{"compound": "pristine Si₀.₅Ge₀.₅(100) with tilted dimers in a p(2×2) arrangement", "system": "Si2H6 adsorbed, simulation cell cross-section 1.22 nm²", "method": "r2SCAN+rVV10", "remark": "one random arrangement of the alloy", "shortest distance from the molecule's H to the surface's Si [Å]": 1.78, "elongation of the molecule's most stretched Si-H bond on adsorption [%]": 5}